Calculations on V(Ga)[0] (site 1 of 2) in defect chalcopyrite CdGa₂Se₄ (space group I4̄) (35 atoms per supercell) with PBE0@PBE yield a calculated largest Eg near the Fermi energy of 1.786 eV, a calculated gap between the highest occupied and lowest unoccupied levels of 1.786 eV and a maximum atom-resolved spin moment of 0.200 Bohr magnetons. Measurements on undoped CdGa2Se4 (defect chalcopyrite, I-4) find a band gap of 2.43 eV (298 K).
Calculations on a (101) film of RbInTe2 (about 8 Å thick) with TPSS yield a calculated bandgap of 1.50 eV.